Simulation summary

At the r²SCAN level, YAuAl4 in Cmcm shows an interband ε2 (0.5 eV) of 63, an interband ε2 (0.75 eV) of 58, an interband ε2 (1 eV) of 50, an interband ε2 (1.25 eV) of 41, an interband ε2 (1.5 eV) of 31 and an interband ε2 (2 eV) of 31.